Simulation summary

trigonal Li4SO3 (space group P3m1) by r2SCAN (remark: doubtful: it includes the strain energy of another functional's geometry) -> mixing energy relative to LiO and LiS in the P63/mmc structure 104.8 meV/atom
trigonal Li4S3O (space group P3m1) by PBEsol (remark: doubtful: the cell and its end members may not have kept one structure) -> mixing energy relative to LiO and LiS in the P63/mmc structure 45.73 meV/atom